Calculated properties

r2SCAN meta-GGA gives UMgPb2O6 (space group #146) a computed energy band gap of 1.48 eV. r2SCAN meta-GGA gives OsAsP (space group P2/m) a computed energy band gap of 0.77 eV. DD-r2SCANH with spin-orbit coupling gives Ga2BeTe4 (space group #82) a computed energy band gap of 1.41 eV. r2SCAN meta-GGA gives Ba3YSb2O9 (space group P-3m1) a computed energy band gap of 1.72 eV. r2SCAN meta-GGA predicts that TiHfH3 (space group #28) has a computed energy band gap of 0.00 eV. HSE06 hybrid DFT predicts that CaCdSe4C4N4 (space group #5) has a computed energy band gap of 3.51 eV. HSE06 hybrid DFT gives CaN6 (space group #70) a computed energy band gap of 4.76 eV. HSE06 hybrid DFT predicts that AgLaO2 (space group #166) has a computed energy band gap of 2.99 eV. HSE06 hybrid DFT predicts that AlIrS (space group P213) has a computed energy band gap of 0.00 eV. r2SCAN meta-GGA predicts that Li2Si3B2O10 (space group #152) has a computed energy band gap of 6.50 eV. r2SCAN+rVV10 gives PN2H (space group #146) a computed energy band gap of 5.79 eV. r2SCAN meta-GGA predicts that Bi2BaSb2O9 (space group #139) has a computed energy band gap of 0.99 eV. r2SCAN+rVV10 gives InScSe2 (space group #166) a computed energy band gap of 0.24 eV. r2SCAN+rVV10 predicts that ScBr3 (space group #148) has a computed energy band gap of 3.27 eV. When ScBr3 (R-3) is measured, the optical gap is 3.5 eV (p to d band edge, approximate, optical absorption). HSE06 hybrid DFT gives Zn3Li3PS3 (space group #36) a computed energy band gap of 2.66 eV. HSE06 hybrid DFT predicts that SiSeS (space group #46) has a computed energy band gap of 3.71 eV.